{"compound": "BaIn2Te4 (barium indium telluride)", "space_group": "P4/nbm", "method": "r2SCAN+rVV10", "elastic constant (C11) [GPa]": 38.4, "elastic constant (C12) [GPa]": 14.8, "elastic constant (C13) [GPa]": 13.8, "elastic constant (C33) [GPa]": 59.2, "elastic constant (C44) [GPa]": 13.4, "elastic constant (C66) [GPa]": 13.9}
{"compound": "atacamite (ClCu2H3O3)", "method": "r2SCAN meta-GGA", "elastic constant (C44) [GPa]": 40.0, "elastic constant (C55) [GPa]": 20.9, "elastic constant (C66) [GPa]": 13.4}
{"compound": "MnRh2Zn", "space_group": "Fm-3m", "method": "r2SCAN meta-GGA", "elastic constant (C11) [GPa]": 250, "elastic constant (C12) [GPa]": 156, "elastic constant (C44) [GPa]": 123}
{"compound": "ScTe (scandium telluride)", "space_group": "P63/mmc", "method": "r2SCAN meta-GGA", "elastic constant (C11) [GPa]": 95.8, "elastic constant (C12) [GPa]": 50.3, "elastic constant (C13) [GPa]": 55.0, "elastic constant (C33) [GPa]": 106, "elastic constant (C44) [GPa]": 60.6}
{"compound": "C11H11NO3", "space_group": "P-1", "method": "r2SCAN+rVV10", "elastic constant (C45) [GPa]": -0.2, "elastic constant (C46) [GPa]": -0.5, "elastic constant (C56) [GPa]": 1.2}
{"compound": "ScRh3", "space_group": "Pm-3m", "method": "r2SCAN meta-GGA", "elastic constant (C11) [GPa]": 279, "elastic constant (C12) [GPa]": 168, "elastic constant (C44) [GPa]": 129}
{"compound": "SrSc2Pt3 intermetallic", "space_group": "P4/mmm", "method": "r2SCAN meta-GGA", "elastic constant (C11) [GPa]": 138, "elastic constant (C12) [GPa]": 89.5, "elastic constant (C13) [GPa]": 76.5, "elastic constant (C33) [GPa]": 175, "elastic constant (C44) [GPa]": 37.2, "elastic constant (C66) [GPa]": 46.9}
{"compound": "ordered PbZr0.75Ti0.25O3", "space_group": "Cm", "method": "r2SCAN meta-GGA", "elastic constant (C44) [GPa]": 60.3, "elastic constant (C55) [GPa]": 68.6, "elastic constant (C66) [GPa]": 36.3, "elastic constant (C15) [GPa]": 8.0, "elastic constant (C25) [GPa]": 10.6, "elastic constant (C35) [GPa]": 21.2}
{"compound": "Ti3Co2Zn3", "space_group": "P-62m", "method": "r2SCAN meta-GGA", "elastic constant (C11) [GPa]": 223, "elastic constant (C12) [GPa]": 103, "elastic constant (C13) [GPa]": 91.1, "elastic constant (C33) [GPa]": 200, "elastic constant (C44) [GPa]": 51.6}
{"compound": "Ba2YMn3O7 (barium yttrium manganese oxide)", "space_group": "Pmmm", "method": "r2SCAN+U", "elastic constant (C11) [GPa]": 225, "elastic constant (C12) [GPa]": 111, "elastic constant (C13) [GPa]": 64.3, "elastic constant (C22) [GPa]": 229, "elastic constant (C23) [GPa]": 51.4, "elastic constant (C33) [GPa]": 199}
{"compound": "KCaF3", "space_group": "Pnma", "method": "r2SCAN meta-GGA", "elastic constant (C44) [GPa]": 19.8, "elastic constant (C55) [GPa]": 31.6, "elastic constant (C66) [GPa]": 23.2}
{"compound": "C3Cl5Gd6", "space_group": "C2/m", "method": "r2SCAN meta-GGA", "elastic constant (C11) [GPa]": 143, "elastic constant (C12) [GPa]": 24.7, "elastic constant (C13) [GPa]": 14.7, "elastic constant (C22) [GPa]": 144, "elastic constant (C23) [GPa]": 29.8, "elastic constant (C33) [GPa]": 72.1}
{"compound": "EuCd2Sb2 (europium cadmium antimonide)", "space_group": "P-3m1", "method": "r2SCAN+rVV10", "elastic constant (C11) [GPa]": 85.9, "elastic constant (C12) [GPa]": 32.0, "elastic constant (C13) [GPa]": 28.1, "elastic constant (C33) [GPa]": 67.7, "elastic constant (C44) [GPa]": 16.9, "elastic constant (C14) [GPa]": 3.6}
{"compound": "Ag2O7P2Pd", "space_group": "C2/c", "method": "r2SCAN meta-GGA", "elastic constant (C44) [GPa]": 23.9, "elastic constant (C55) [GPa]": 6.3, "elastic constant (C66) [GPa]": 21.8, "elastic constant (C15) [GPa]": 18.8, "elastic constant (C25) [GPa]": 2.6, "elastic constant (C35) [GPa]": 15.0}
{"compound": "SrPtCu4 intermetallic", "space_group": "P-6m2", "method": "r2SCAN meta-GGA", "elastic constant (C11) [GPa]": 148, "elastic constant (C12) [GPa]": 78.8, "elastic constant (C13) [GPa]": 84.8, "elastic constant (C33) [GPa]": 208, "elastic constant (C44) [GPa]": 49.4}
{"compound": "C6H3Cl2OTl", "space_group": "P21/c", "method": "r2SCAN+rVV10", "elastic constant (C46) [GPa]": 0.3}